α-cristobalite SiO2(101) at a surface fluorine density of 4.9 nm⁻², ligand transfer F* + GeCl4 → Cl* + GeFCl3, which hands Cl to a top Si atom (originally bonded to 3 O and 1 F), lateral cell area of 1.63 nm²; ωB97M-V//r2SCAN+rVV10 (remark: r2SCAN+rVV10 missed its lab check on barriers); Ea from the adsorbed state 2.13 eV; ΔETS (relative to the separated reactants) 1.73 eV; activation energy of the reverse reaction, measured from the adsorbed products 1.42 eV; Ea,overall (largest rise from any state to a later one, incl. desorption) 2.13 eV
amorphous In-Ga-Zn oxide (In:Ga:Zn = 3:1:2), O atom (bonded to 3 In and 1 Zn; 3.17 Å from the defect) at an O vacancy (charge 0; the missing O was bonded to 2 In and 1 Ga; nearest metals In at 1.7 Å, In at 2.3 Å, Ga at 2.4 Å, Ga at 3.1 Å and Zn at 3.5 Å); HSE06 on r2SCAN geometries (remark: such values missed their lab check; a learned potential made the glass; it may ionize in a larger cell); ¹⁷O NMR quadrupolar coupling parameter C_Q 3.50 MHz
β-Si3N4 (P63/m), interstitial Si, net spin 1 μB at charge +3 and 0 μB at charge +2, in a metastable form at charge +2; r²SCAN (remark: one charge would lose its carrier to a band); ΔQ (+3/+2) 1.90 amu^½ Å; peak atomic displacement for the +3/+2 charge-state pair 0.27 Å
second intermediate in the aqueous cleavage of the Si-N bond of Si(NH2)2(OH)-NHSiH3 (a cluster model of silicon nitride) by HO2⁻ (keeping its O-O bond), 3 further explicit waters, etchant at 1 mol/L, associative path; at this point: adduct; ωB97M-V/SMD//B3LYP-D4; WBI(Si–N_leaving) 0.43; IAO atomic charge at the Si centre 1.73 e; IAO charge q(N) of the leaving atom -0.98 e
clean Si(001)-(2×1) surface, εxx = εyy = −3.0%, reaction P (second layer) + Si (top layer) → P (top layer) + Si (second layer) (direct exchange between the top two layers; the two bonded atoms swap places directly, with no adatom or vacancy to help), 2.22 nm² slab cell; RPBE//r2SCAN+rVV10 (remark: not checked against measurements); forward reaction barrier, Ea,fwd 1.07 eV; ΔE‡_rev 1.68 eV
free-standing (110) slab of tetragonal (P42/nmc) Hf0.5Zr0.5O2 with 5 cation layers, orientation given in the axes of a 3.6 × 3.6 × 5.2 Å cell, Hf planes alternating with Zr planes, both faces clean; r2SCAN+rVV10 (remark: not checked against measurements; the film left that phase as it relaxed, and what it became depends on the search); mean d(M–O_2c) on the lower-E_vac face 2.03 Å; mean net Bader charge of O with 2 nearest-neighbor cations at the face with the lower E_vac -1.27 e; mean d(M–O_3c) on the lower-E_vac face 2.06 Å; mean net Bader charge of O with 3 nearest-neighbor cations at the face with the lower E_vac -1.28 e; mean d(M–O_4c) on the lower-E_vac face 2.24 Å; mean net Bader charge of O with 4 nearest-neighbor cations at the face with the lower E_vac -1.37 e
RuAl (No. 221), random substitution of aluminum by ruthenium, defect-to-lattice-site ratio 6.1:100, corresponding to 12% of the aluminum positions; r2SCAN on PBEsol geometries (remark: run without spin, though such a defect may be magnetic); approximate Ru share of the projected DOS at the Fermi level 100 %; approximate Al share of the projected DOS at the Fermi level 0.0 %
monoclinic HfO2, F_i–F_i complex, charge state -2; r²SCAN; avg. Bader charge (2 O sites, 1.3 Å from defect center) -1.34 e; avg. Bader charge (2 Hf sites, 3.3 Å from defect center) 2.66 e; avg. Bader charge (2 O sites, 3.4 Å from defect center) -1.29 e; avg. Bader charge (2 Hf sites, 5.0 Å from defect center) 2.66 e; avg. Bader charge (2 O sites, 5.1 Å from defect center) -1.29 e; avg. Bader charge (2 Hf sites, 5.2 Å from defect center) 2.66 e